DFT results

When a Ga atom (neighbours O at 1.87, 1.88, 1.89, 1.94 and 2.11 Å; nearest metal Ga at 2.92 Å; 3.05 Å from the defect) at interstitial H (charge 0; as H on metal; nearest metals Ga at 1.7 Å, Ga at 2.7 Å, In at 2.9 Å, Ga at 3.0 Å and Ga at 3.1 Å) in a-InGaZnO (In:Ga:Zn = 1:2:1) is calculated with LAK on r2SCAN geometries (remark: a learned potential made the glass; the isotropic part lacks core polarization; this form is never the stable one in HSE06), the ⁶⁹Ga isotropic hyperfine coupling constant is -12.1 MHz, the ⁶⁹Ga principal hyperfine coupling (smallest in magnitude) is -10.6 MHz, the intermediate-magnitude ⁶⁹Ga A-tensor principal component is -12.5 MHz and the principal value of A(⁶⁹Ga) with the largest magnitude is -13.2 MHz. We ran HSE06 on r2SCAN geometries on a Ga atom (neighbours O at 1.84, 1.84 and 1.88 Å; nearest metal Zn at 2.93 Å; 1.91 Å from the defect) with the most spin in its sphere at an O vacancy (charge +1; the missing O was bonded to 1 In, 1 Ga and 2 Zn; nearest metals Ga at 1.9 Å, Zn at 2.3 Å, In at 2.4 Å, Zn at 2.4 Å and In at 3.6 Å) in amorphous-phase InGaZnO4 (remark: not checked against measurements; a learned potential made the glass; it may ionize in a larger cell; this method's Ga and In couplings were 30 to 70% too small in two measured radicals; the isotropic part lacks core polarization; this form is never the stable one in HSE06) and found that its ⁶⁹Ga isotropic hyperfine coupling constant is 2453 MHz, its ⁶⁹Ga principal hyperfine coupling (smallest in magnitude) is 2380 MHz, its intermediate-magnitude ⁶⁹Ga A-tensor principal component is 2381 MHz and its principal value of A(⁶⁹Ga) with the largest magnitude is 2598 MHz. We ran HSE06 on r2SCAN geometries on a Ga atom (neighbours O at 1.81, 1.86, 1.86 and 1.86 Å; nearest metal Ga at 2.78 Å; 4.67 Å from the defect) at an O vacancy (charge +1; the missing O was bonded to 3 Ga; nearest metals Ga at 1.7 Å, Ga at 2.5 Å, Ga at 2.6 Å, Ga at 3.6 Å and Ga at 3.6 Å) in amorphous-phase Ga2O3 (remark: not checked against measurements; a learned potential made the glass; this method's Ga and In couplings were 30 to 70% too small in two measured radicals; the isotropic part lacks core polarization; this form is never the stable one in HSE06) and found that its ⁶⁹Ga isotropic hyperfine coupling constant is 42.8 MHz, its ⁶⁹Ga principal hyperfine coupling (smallest in magnitude) is 40.6 MHz, its intermediate-magnitude ⁶⁹Ga A-tensor principal component is 40.7 MHz and its principal value of A(⁶⁹Ga) with the largest magnitude is 47.0 MHz. We ran r²SCAN on a Ga atom (neighbours O at 1.80, 1.87 and 1.88 Å; H at 1.67 Å; nearest metal Zn at 3.04 Å; 1.67 Å from the defect) at an O vacancy holding one H (charge 0; as H on metal; the missing O was bonded to 3 In and 1 Ga; nearest metals In at 2.0 Å, Ga at 2.1 Å, In at 2.2 Å, In at 2.3 Å and Zn at 3.2 Å) in a-InGaZnO (In:Ga:Zn = 3:1:2) (remark: not checked against measurements; a learned potential made the glass; it may ionize in a larger cell; this method's Ga and In couplings were 30 to 70% too small in two measured radicals; the isotropic part lacks core polarization; this form is never the stable one in HSE06) and found that its ⁶⁹Ga isotropic hyperfine coupling constant is 197 MHz, its ⁶⁹Ga principal hyperfine coupling (smallest in magnitude) is 180 MHz, its intermediate-magnitude ⁶⁹Ga A-tensor principal component is 181 MHz and its principal value of A(⁶⁹Ga) with the largest magnitude is 229 MHz. When a Ga atom (neighbours O at 1.82, 1.86 and 1.94 Å; nearest metal Zn at 2.96 Å; 1.9 Å from the defect) with the most spin in its sphere at an O vacancy (charge +1; the missing O was bonded to 2 Ga and 1 Zn; nearest metals Ga at 1.9 Å, Zn at 2.0 Å, Ga at 2.2 Å, Ga at 3.2 Å and Ga at 3.5 Å) in amorphous Ga-Zn oxide (Ga:Zn = 2:1) is calculated with r²SCAN (remark: not checked against measurements; a learned potential made the glass; this method's Ga and In couplings were 30 to 70% too small in two measured radicals; the isotropic part lacks core polarization; this form is never the stable one in HSE06), the ⁶⁹Ga isotropic hyperfine coupling constant is 2748 MHz, the ⁶⁹Ga principal hyperfine coupling (smallest in magnitude) is 2670 MHz, the intermediate-magnitude ⁶⁹Ga A-tensor principal component is 2672 MHz and the principal value of A(⁶⁹Ga) with the largest magnitude is 2902 MHz. When a Ga atom (neighbours O at 1.83, 1.85, 1.86 and 1.86 Å; nearest metal Zn at 2.77 Å; 2.6 Å from the defect) at interstitial H (charge 0; as H on metal; nearest metals Zn at 1.7 Å, Ga at 2.1 Å, Ga at 2.6 Å, Ga at 2.7 Å and Ga at 3.1 Å) in a-InGaZnO (In:Ga:Zn = 1:4:1) is calculated with LAK on r2SCAN geometries (remark: a learned potential made the glass; the isotropic part lacks core polarization; this form is never the stable one in HSE06), the ⁶⁹Ga isotropic hyperfine coupling constant is -26.6 MHz, the ⁶⁹Ga principal hyperfine coupling (smallest in magnitude) is -25.7 MHz, the intermediate-magnitude ⁶⁹Ga A-tensor principal component is -26.1 MHz and the principal value of A(⁶⁹Ga) with the largest magnitude is -27.9 MHz. We ran r²SCAN on a Ga atom (neighbours O at 1.81, 1.84, 1.87 and 1.91 Å; nearest metal Ga at 2.77 Å; 3.61 Å from the defect) at an O vacancy (charge +1; the missing O was bonded to 3 Ga; nearest metals Ga at 1.9 Å, Ga at 1.9 Å, Ga at 2.1 Å, Ga at 3.5 Å and Ga at 3.6 Å) in a-InGaZnO (In:Ga:Zn = 1:3:2) (remark: not checked against measurements; a learned potential made the glass; this method's Ga and In couplings were 30 to 70% too small in two measured radicals; the isotropic part lacks core polarization; this form is never the stable one in HSE06) and found that its ⁶⁹Ga isotropic hyperfine coupling constant is 113 MHz, its ⁶⁹Ga principal hyperfine coupling (smallest in magnitude) is 109 MHz, its intermediate-magnitude ⁶⁹Ga A-tensor principal component is 109 MHz and its principal value of A(⁶⁹Ga) with the largest magnitude is 122 MHz. We ran LAK on r2SCAN geometries on a Ga atom (neighbours O at 1.82, 1.85 and 1.87 Å; nearest metal In at 3.10 Å; 1.72 Å from the defect) with the most spin in its sphere at an O vacancy (charge +1; the missing O was bonded to 1 In, 1 Ga and 1 Zn; nearest metals Ga at 1.7 Å, In at 2.3 Å, Zn at 2.4 Å, In at 2.9 Å and Zn at 3.2 Å) in a-InGaZnO (In:Ga:Zn = 4:2:3) (remark: not checked against measurements; a learned potential made the glass; it may ionize in a larger cell; the isotropic part lacks core polarization; this form is never the stable one in HSE06) and found that its ⁶⁹Ga isotropic hyperfine coupling constant is 1768 MHz, its ⁶⁹Ga principal hyperfine coupling (smallest in magnitude) is 1702 MHz, its intermediate-magnitude ⁶⁹Ga A-tensor principal component is 1705 MHz and its principal value of A(⁶⁹Ga) with the largest magnitude is 1898 MHz.